| compound | symmetry | case | theory | remark | result |
|---|---|---|---|---|---|
| MgSbAs | I212121 | - | PBEsol | - | incompressibility 33 GPa |
| CsTlIn2I4 | P2/m | uniaxial strain ∥ [010]: -0.5% | r2SCAN | - | mean clamped-ion dielectric constant 4.726; zero-frequency electronic refractive index (directional average) 2.174 |
| LuWF6 | Fm-3m | - | PBEsol | - | average DOS within approximately ±0.2 eV of the Fermi level 1.629 states/eV per atom; polycrystalline shear modulus in the Voigt-Reuss-Hill approximation 25.23 GPa; aggregate Young's modulus Y (VRH) 69.70 GPa; C11 260.6 GPa; C12 16.25 GPa; C44 0.71 GPa |
| Cs2PbBrI3 | Immm | - | r2SCAN | - | mean clamped-ion dielectric constant 3.741; zero-frequency electronic refractive index (directional average) 1.934 |
| AgCuGa2SeSTe2 | P1 | - | r2SCAN | - | reciprocal of the direction-averaged inverse hole effective mass 0.238 mₑ; Γ-point frequency of the computational cell's topmost phonon branch 311.5 cm⁻¹; AgCuGa2Se2Te2–AgCuGa2S2Te2 mixing energy (C2 endmembers as reference) -1.146 meV/atom |
| half-Heusler TaFeSb | - | +0.8% isotropic strain within the (111) plane | MS1 | - | strain energy per atom 2.114 meV/atom; average in-plane stress (tensile positive) 2.535 GPa |
| ordered WSe1.25Te0.75 | P3m1 | - | optB88-vdW | - | atomic volume 23.3 Å^3/atom |
| Zr2AgCu | P4mm | - | PBEsol | - | average DOS within approximately ±0.4 eV of the Fermi level 0.555 states/eV per atom; Γ-point frequency of the computational cell's topmost phonon branch 219.3 cm⁻¹ |
| ordered In0.2Ga0.8N | I-4 | - | PBEsol | - | incompressibility 176 GPa |
| V2Ag3Au5 | Amm2 | - | BEEF-vdW | doubtful: the cells may be in different spin or electronic states, so their differences needn't come from the stated change | average DOS within approximately ±0.4 eV of the Fermi level 0.696 states/eV per atom |
| WHf3Se8 | P-6m2 | - | rVV10 | - | atomic volume 24.6 Å^3/atom |
| La6Sn2ON | Fm-3m | - | WC | - | E_f -1.35 eV/atom |
| Rb4AgH5 | R-3m | - | r²SCAN+D3(BJ)-ATM | - | lowest Γ-point phonon frequency excluding acoustic modes (imaginary reported as negative) -427.4 cm⁻¹; mean clamped-ion dielectric constant 3.948; zero-frequency electronic refractive index (directional average) 1.987 |
| Sc2SiO5 | Cmc21 | - | PBEsol | - | atomic volume 11.4 Å^3/atom |
| Au3NbTe4 | P-43m | - | SCAN | - | reciprocal of the direction-averaged inverse hole effective mass 0.270 mₑ |
| Ca2PH | P-3m1 | - | PBEsol | doubtful | mean clamped-ion dielectric constant 6.747; zero-frequency electronic refractive index (directional average) 2.598 |
| Zr2N | I41/amd | +3% isotropic strain within the (001) plane | HSEsol | - | average DOS within approximately ±0.2 eV of the Fermi level 0.365 states/eV per atom; strain energy per atom 33.80 meV/atom; average in-plane stress (tensile positive) 10.47 GPa |
| Ruddlesden-Popper dibarium stannate | I4/mmm | uniaxial strain ∥ [001]: -0.5% | mBEEF | - | strain energy per atom -0.177 meV/atom; uniaxial stress (+ tensile, − compressive) -0.749 GPa |
| InAl2B2As5 | Imm2 | - | HSE06 | - | atomic volume 19.6 Å^3/atom |
| Rb2ThAu2S4 | C2/m | - | r2SCAN | - | CBM effective mass 0.42 mₑ |
| ordered SrZn0.5Cd1.5GeSi | C2 | - | PET-OMat-S (machine-learned potential) | - | E_f -0.27 eV/atom |
| Au2CuAl3 | P-3m1 | - | MACE-MPA-0 (machine-learned potential) | without LO-TO splitting | highest Γ-point phonon frequency 247 cm⁻¹ |
| copper germanium sulphide | Imm2 | - | r2SCAN | - | average DOS within approximately ±0.2 eV of the Fermi level 0.063 states/eV per atom |
| Zn4OTe3 | P-43m | +3% biaxial strain in the (001) plane | r2SCAN | - | lowest Γ-point phonon frequency excluding acoustic modes (imaginary reported as negative) 59.31 cm⁻¹ |
| Pd6Ag3AuSn2 | Cm | - | PBEsol | - | atomic volume 16.1 Å^3/atom |
| wurtzite aluminum monophosphide | - | +0.8% isotropic strain within the (0001) plane | r2SCAN | - | strain perpendicular to the (0001) plane -0.368 % |
| Cs2AgTaSe4 | Fddd | - | PBEsol | - | static εr 7.5 |
| CaTi2N3 | Immm | - | PBEsol+DMFT | - | largest local d moment surviving at long times in the paramagnet 0.087 Bohr magnetons; largest instantaneous d-electron local moment 1.384 Bohr magnetons; quasiparticle mass enhancement 1.134 |
| fcc gold | - | uniaxial strain ∥ [001]: -3% | r2SCAN | doubtful: the k-mesh, or the interpolation on it, may be too coarse | strain energy per atom -0.448 meV/atom; uniaxial stress (+ tensile, − compressive) -0.385 GPa |
| Pd5Ni | P4/mmm | - | AM05 | - | atomic volume 13.8 Å^3/atom |
| HgN6 | C2 | using the ZnN6 cell parameters | HSE06 | - | mean nearest-neighbour (NN) spacing 1.301 Å; average nearest-neighbor distance at the 4-coordinate Hg site 2.218 Å |
| Pd9Cd2In | P-3m1 | - | optPBE-vdW | - | average DOS within approximately ±0.4 eV of the Fermi level 0.897 states/eV per atom; Pd3In–Pd3Cd mixing energy (Pm-3m endmembers as reference) 0.921 meV/atom |